{"formula": "w-BN", "sg": "P63mc", "xc": "r2SCAN", "main Raman peak position [cm^-1]": 1023, "percent area of the most intense Raman band": 46, "absolute Raman scattering efficiency of the strongest line [×10⁻⁹ per cm per sr]": 29, "differential Raman cross section per unit volume summed over all lines [×10⁻⁹ per cm per sr]": 64, "⟨ε∞⟩": 4.46, "measured": "BN (zincblende, F-43m): electronic permittivity 4.46 (300 K)"}
{"formula": "Ba2LaZn2TaO8", "sg": "P4/mmm", "xc": "HSE06", "ε_inf": 4.33, "real part of the refractive index": 2.08, "birefringence Δn": 0.000, "sub-gap reflectivity R": 0.123, "electronic dipole polarizability [Å³ per formula unit]": 24.2}
{"formula": "Gd2WO6", "sg": "P2/c", "xc": "r2SCAN", "1D u_rms(Gd) at 298 K [Å]": 0.066, "1D u_rms(W) at 298 K [Å]": 0.056, "1D u_rms(O) at 298 K [Å]": 0.079}
{"formula": "HgCd4S5", "sg": "R3m", "case": "at 300 K", "xc": "r²SCAN+rVV10", "median group velocity vg of the heat carriers in the direction of maximum thermal conductivity [km s⁻¹]": 1.1, "median relaxation time τ of the heat carriers in the direction of maximum thermal conductivity [ps]": 8.3}
{"formula": "Ba3Sc2F12", "sg": "P4/mbm", "xc": "r2SCAN", "formation energy relative to the convex hull [meV atom⁻¹]": 0.0, "cohesive energy [eV atom⁻¹]": 5.73, "density [g/cc]": 4.83}
{"formula": "Zn4Te3Se", "sg": "P-43m", "xc": "r²SCAN and r²SCAN+rVV10", "remark": "signs depend on the cell's orientation", "electro-optical coefficient r41 [pm/V]": 3.19}
{"formula": "BiCu3S4", "sg": "I-42m", "case": "at 300 K", "xc": "r2SCAN", "remark": "metallic, and in good metals electrons carry most of the heat; the lattice part leaves out scattering by electrons, so may be too high", "lattice thermal conductivity along the a axis within a single 100 nm grain [W/(m·K)]": 2.1, "intragrain lattice thermal conductivity along b for a grain size of 100 nm [W/(m·K)]": 2.1, "phonon thermal conductivity in the c direction inside one 100 nm grain [W/(m·K)]": 1.3}
{"formula": "Sc2S3", "sg": "C2/c", "xc": "r2SCAN", "cV(298 K) [J g⁻¹ K⁻¹]": 0.602}
{"formula": "Zn2CrN3", "sg": "Cmc21", "case": "at 300 K", "xc": "r2SCAN", "lattice thermal conductivity (κl) along [100] [W/(m·K)]": 23, "phonon thermal conductivity along b [W/(m·K)]": 24, "lattice thermal conductivity along the c axis [W/(m·K)]": 25}
{"formula": "HfTiO4", "sg": "Cmmm", "case": "hole transport", "xc": "HSE06+SOC", "peak relaxation-time-normalized power factor at room temperature [×10¹⁰ W/(m K² s)]": 5.8, "peak relaxation-time-normalized power factor at 600 K [×10¹⁰ W/(m K² s)]": 16, "peak relaxation-time-normalized power factor at 900 K [×10¹⁰ W/(m K² s)]": 31}
{"formula": "TlTmSe2", "sg": "R-3m", "case": "at 600 K", "xc": "r²SCAN+rVV10", "median mean free path (MFP) of heat-conducting phonons [nm]": 4.1, "median vg of heat-carrying phonons [km s⁻¹]": 1.5, "κ-weighted median phonon relaxation time [ps]": 2.8}
{"formula": "KBPO4F", "sg": "Cc", "case": "at 300 K", "xc": "r2SCAN", "lattice thermal conductivity along the a axis within a single 100 nm grain [W/(m·K)]": 3.7, "intragrain lattice thermal conductivity along b for a grain size of 100 nm [W/(m·K)]": 3.5, "phonon thermal conductivity in the c direction inside one 100 nm grain [W/(m·K)]": 0.76}
{"formula": "MoPt2-type VPt2", "case": "at 600 K", "xc": "r2SCAN", "median mean free path (MFP) of heat-conducting phonons [nm]": 8.1, "median vg of heat-carrying phonons [km s⁻¹]": 2.0, "κ-weighted median phonon relaxation time [ps]": 4.1}
{"formula": "monoclinic Sr2CdWO6", "xc": "r2SCAN", "ω_max [cm^-1]": 816, "average phonon frequency [cm^-1]": 303, "θD (from mean phonon frequency) [K]": 580, "largest phonon DOS gap [cm^-1]": 83, "phonon zero-point energy EZP [meV atom⁻¹]": 56.3, "cV(298 K) [J g⁻¹ K⁻¹]": 0.357}
{"formula": "ScInS2", "sg": "R3m", "case": "electrons", "xc": "r²SCAN+SOC", "remark": "The undoped crystal's own electrons and holes change the coefficient by 10 μV/K or more up to 10¹⁸ per cm³ at 600 K and up to 10¹⁹ at 900 K, and the second set's often at heavier doping and lower temperature too. Those values hang on the gap, and on giving electrons and holes the same relaxation time. r2SCAN usually makes a gap too narrow. HSE06 gives these bands a gap of 0.88 eV", "peak relaxation-time-normalized power factor at room temperature [×10¹⁰ W/(m K² s)]": 14, "peak relaxation-time-normalized power factor at 600 K [×10¹⁰ W/(m K² s)]": 41, "peak relaxation-time-normalized power factor at 900 K [×10¹⁰ W/(m K² s)]": 68}
{"formula": "YAgTe2", "sg": "P-421m", "case": "at 300 K", "xc": "r²SCAN+rVV10", "lattice thermal conductivity (κl) along [100] [W/(m·K)]": 1.1, "phonon thermal conductivity along b [W/(m·K)]": 1.1, "lattice thermal conductivity along the c axis [W/(m·K)]": 1.1}